Calculated properties

## Sr2H2O2ClBr in P3m1
HSE06 results
enthalpy of formation: -2.19 eV per atom

## ScInO3 in R-3
PBEsol results
enthalpy of formation: -2.60 eV per atom

## Sr3Cu2O5 in Immm
r2SCAN results
enthalpy of formation: -2.15 eV per atom

## Sr4Mg4SiGe3 in Pm
HSE06 results
enthalpy of formation: -0.55 eV per atom

## Hf5C2Ge2Sn in R3m
r2SCAN+SOC results
enthalpy of formation: -0.12 eV per atom

## ZrRhNiIn in F-43m
MACE-MPA-0 (machine-learned potential) results
enthalpy of formation: -0.54 eV per atom

## ordered Hf0.5Ti0.5Ag in P4mm
PBEsol results
enthalpy of formation: -0.11 eV per atom

## TiMoS2Te2 in P3m1
r2SCAN+rVV10 results
remark: doubtful: it includes the strain energy of another functional's geometry
enthalpy of formation: -0.83 eV per atom

## GaBiS3 in P2_1/m
r2SCAN+rVV10+SOC results
enthalpy of formation: -0.53 eV per atom

## BeAg2SnO4 in I-4
MACE-MPA-0 (machine-learned potential) results
enthalpy of formation: -1.33 eV per atom

## Fe2In3 in P-3m1
PET-OMat-S (machine-learned potential) results
enthalpy of formation: 0.14 eV per atom

## Ti2MoSn in Ama2
HSE06 results
remark: doubtful: it includes the strain energy of another functional's geometry
enthalpy of formation: -0.25 eV per atom

## Sc3TaN4 in Cmmm
r2SCAN results
enthalpy of formation: -2.01 eV per atom

## WNi6In in P4/mmm
PET-OMat-S (machine-learned potential) results
enthalpy of formation: -0.09 eV per atom

## Ca2Cu2NAs in P-6m2
r2SCAN results
enthalpy of formation: -0.48 eV per atom

## Ba2ZnCd3Ge4 in C222
PBEsol results
enthalpy of formation: -0.40 eV per atom

## Nb2C (diniobium carbide) in P-3m1
HSE06 results
remark: doubtful: it includes the strain energy of another functional's geometry
enthalpy of formation: -0.67 eV per atom
experiment: Nb2C (Co2N type): formation enthalpy -44.5 kcal/mol (298 K)

## BaCa5Sr3Mg3 in Cmm2
r2SCAN results
enthalpy of formation: -0.01 eV per atom

## LiAlSe2 (lithium aluminum selenide) in I-42d
AM05 results
enthalpy of formation: -1.04 eV per atom

## HgSe (mercury selenide) in P4_2/mnm
WC results
remark: doubtful: it includes the strain energy of another functional's geometry
enthalpy of formation: -0.18 eV per atom
experiment: HgSe (F-43m): formation enthalpy -10.4 kcal/mol (298 K)

## NaLiTiF6 in P312
RPA@r2SCAN results
enthalpy of formation: -3.32 eV per atom

## YInSbAsO8 in I-4m2
MACE-MPA-0 (machine-learned potential) results
enthalpy of formation: -1.96 eV per atom

## CsCuC2 in P4/mmm
r2SCAN results
enthalpy of formation: 0.17 eV per atom

## Hf3Si in I4/mmm
vdW-DF-cx results
enthalpy of formation: -0.30 eV per atom